| formula | space group | case | method | remark | result |
|---|---|---|---|---|---|
| Cs4SrH6 | R-3c, No. 167 | - | r²SCAN+rVV10 | - | cell volume per atom 27.3 Å³/atom |
| V3O5F3 | Cc, No. 9 | - | hybrid DFT (HSE06) | - | calculated VBM–CBM gap 2.21 eV |
| LaTa3O9 | C2/m, No. 12 | - | r²SCAN shifted to the HSE06 gap | - | refractive index for 589 nm light polarised at an angle of 47° to the a-axis 2.15; 589 nm refractive index for polarization 12° off the c-axis 2.15; refractive index along the b axis at 589 nm 2.16 |
| Er2Mn2O7 pyrochlore | - | - | r²SCAN+U shifted to the HSE06 gap | 4f levels left out | long-wavelength index of refraction 2.41; high-frequency relative permittivity 5.82; n(589 nm) 2.59; direct absorption onset at α = 1 μm⁻¹ 2.75 eV; calculated absorption threshold measured from the band-gap energy 0.06 eV; direct absorption onset at α = 10 μm⁻¹ 3.27 eV |
| Co5Zn2AlB2 | P4/mbm, No. 127 | - | DFT (r2SCAN) | - | NN Co–B separation 1.97 Å; NN Co–Al separation 2.40 Å; NN Zn–B separation 2.42 Å |
| Pd6Cu5Bi | Cmmm | - | DFT (r2SCAN) | - | cell volume per atom 14.3 Å³/atom |
| Na8CmSi6O18 | R-3m | - | hybrid DFT (HSE06) | - | calculated VBM–CBM gap 1.41 eV |
| Hg2InCl | Cmcm, No. 63 | - | r²SCAN+rVV10 | elastically unstable | elastic constant C11 31.8 GPa; elastic constant C12 19.9 GPa; elastic constant C13 29.0 GPa; elastic constant C22 36.6 GPa; elastic constant C23 22.0 GPa; elastic constant C33 31.1 GPa |
| L12 Ti3Hg | - | - | DFT (r2SCAN) | - | NN Ti–Hg separation 2.94 Å; Ti–Ti nearest-neighbor distance 2.94 Å |
| Er(IO3)3·2H2O | P-1, No. 2 | - | r²SCAN+rVV10 | - | elastic constant C24 -7.7 GPa; elastic constant C25 3.7 GPa; elastic constant C26 -2.5 GPa; elastic constant C34 -7.8 GPa; elastic constant C35 -0.6 GPa; elastic constant C36 1.8 GPa |
| La2RhIrGe2 | Pmc21, No. 26 | - | DFT (r2SCAN) | - | N_5d(EF) of La in states/(eV·La atom) 0.42; N_4f(EF) of La in states/(eV·La atom) 0.075; N_4d(EF) of Rh in states/(eV·Rh atom) 0.43; N_5d(EF) of Ir in states/(eV·Ir atom) 0.43; N_4s(EF) of Ge in states/(eV·Ge atom) 0.029; N_4p(EF) of Ge in states/(eV·Ge atom) 0.44 |
| K4NaNp3O8 | R-3m, No. 166 | - | r²SCAN+U | - | cell volume per atom 16.8 Å³/atom |
| AgInHfTe3 | Cmcm, No. 63 | - | r²SCAN+rVV10 | - | Vzz at the Hf nucleus 11.5 ×10²¹ V/m²; Hf quadrupolar asymmetry parameter ηQ 0.92; magnitude of e²qQ/h at the Hf site 935 MHz; highest NQR transition frequency for Hf 182 MHz |
| NaTl2In3Br6 | C2/m, No. 12 | - | r²SCAN+rVV10 | - | NN Na–Br separation 2.91 Å; NN In–Br separation 3.13 Å; NN Tl–Br separation 3.23 Å |
| K3MnBrF6 | P4/mbm, No. 127 | - | r²SCAN+U | - | NN Mn–F separation 1.81 Å; NN K–F separation 2.82 Å; NN K–Br separation 3.02 Å |
| LaYPdAu | F-43m | - | DFT (r2SCAN) | - | intensity reflection coefficient at 450 nm 48 %; intensity reflection coefficient at 550 nm 40 %; intensity reflection coefficient at 633 nm 36 %; intensity reflection coefficient at 650 nm 35 % |
| Rh5Ge2As | Pbam, No. 55 | - | DFT (r2SCAN) | - | intensity reflection coefficient at 450 nm 49 %; intensity reflection coefficient at 550 nm 52 %; intensity reflection coefficient at 633 nm 53 %; intensity reflection coefficient at 650 nm 53 % |
| Mn4(C2O4)(PO4)2·2H2O | P21/c, No. 14 | - | r²SCAN+U+rVV10 | - | elastic constant C46 -11.4 GPa |
| SrCaRh2In4 | Amm2, No. 38 | - | DFT (r2SCAN) | - | volume-normalised absorption cross-section of a small spherical particle in water over 400–700 nm 22 μm²/μm³; volume-normalised absorption cross-section of a small spherical particle in water over 700–1350 nm 5.8 μm²/μm³ |
| Sr3Pr2UP6 | C2/m | - | r²SCAN+rVV10 shifted to the HSE06 gap | - | refractive index at 589 nm normal to the ab plane 2.80; a-axis refractive index at 589 nm 4.14; refractive index along the b axis at 589 nm 4.25 |
| CsCu2TcCl8 | C2/m, No. 12 | - | r²SCAN+rVV10 | - | calculated VBM-to-CBM gap of the insulating spin channel 2.29 eV |
| HoOs2Si2 | I4/mmm, No. 139 | - | DFT (r2SCAN) | - | average partial charge on holmium by Bader partitioning 1.73 e; average partial charge on osmium by Bader partitioning -1.56 e; average partial charge on silicon by Bader partitioning 0.70 e |
| La2AgSe | Cmcm | - | r²SCAN+rVV10 | - | ε2^inter(3 eV) 4.9; ε2^inter(5 eV) 6.7 |
| Mg5Ru | C2/m, No. 12 | recoil-free γ-ray resonance absorption by ruthenium-99 | DFT (r2SCAN) | - | Ru IS vs. Ru metal -0.52 mm/s; Ru Mössbauer quadrupole coupling constant e²qQ -0.35 mm/s; Vzz at the Ru nucleus -4.47 ×10²¹ V/m²; Ru quadrupolar asymmetry parameter ηQ 0.92 |